According to r2SCAN with HSE06's shift, amorphous Y-doped Al2O3 (23 cation % Y) (remark: a learned potential made the glass) has a theoretical Tauc optical gap of 5.771 eV and a real part of the refractive index at 633 nm of 1.739.
According to r2SCAN with HSE06's shift, a-Zr-Ta-O (cation ratio Zr:Ta = 76:24) (remark: a learned potential made the glass) has a theoretical Tauc optical gap of 4.950 eV and a real part of the refractive index at 633 nm of 2.179.
At the r2SCAN with HSE06's shift level, amorphous hafnium yttrium titanium oxide (Hf0.52Y0.37Ti0.11O1.815) (remark: a learned potential made the glass) shows a theoretical Tauc optical gap of 4.383 eV and a real part of the refractive index at 633 nm of 2.081.
According to r2SCAN with HSE06's shift, amorphous Si94Ca6 oxynitride with 80% N (remark: a learned potential made the glass) has a theoretical Tauc optical gap of 4.657 eV and a real part of the refractive index at 633 nm of 1.949.
At the r2SCAN with HSE06's shift level, amorphous boron magnesium calcium zirconium oxide (B0.52Mg0.2Ca0.14Zr0.14O1.4) (remark: a learned potential made the glass) shows a theoretical Tauc optical gap of 5.737 eV and a real part of the refractive index at 633 nm of 1.714.
At the r2SCAN with HSE06's shift level, amorphous aluminum zirconium hafnium oxide (Al0.7Zr0.19Hf0.11O1.65) (remark: a learned potential made the glass) shows a theoretical Tauc optical gap of 5.592 eV and a real part of the refractive index at 633 nm of 1.851.
According to r2SCAN with HSE06's shift, amorphous hafnium tantalum yttrium oxide (Hf0.56Ta0.23Y0.21O2.01) (remark: a learned potential made the glass) has a theoretical Tauc optical gap of 5.064 eV and a real part of the refractive index at 633 nm of 2.070.
At the r2SCAN with HSE06's shift level, amorphous titanium silicon lanthanum oxide (Ti0.52Si0.3La0.18O1.91) (remark: a learned potential made the glass) shows a theoretical Tauc optical gap of 4.326 eV and a real part of the refractive index at 633 nm of 2.046.
At the r2SCAN with HSE06's shift level, amorphous aluminum silicon germanium oxide (Al0.57Si0.31Ge0.12O1.715) (remark: a learned potential made the glass) shows a theoretical Tauc optical gap of 5.192 eV and a real part of the refractive index at 633 nm of 1.612.
According to r2SCAN with HSE06's shift, amorphous Ge48As20Se32 (remark: a learned potential made the glass; this method failed a lab check: Tauc gap, between like materials) has a theoretical Tauc optical gap of 0.488 eV.
According to r2SCAN with HSE06's shift, amorphous Zr53Sr47 oxynitride with 17% N (remark: a learned potential made the glass) has a theoretical Tauc optical gap of 3.799 eV and a real part of the refractive index at 633 nm of 2.057.
According to r2SCAN with HSE06's shift, amorphous Hf74Al17Sc9 oxynitride with 17% N (remark: a learned potential made the glass) has a theoretical Tauc optical gap of 4.226 eV and a real part of the refractive index at 633 nm of 2.178.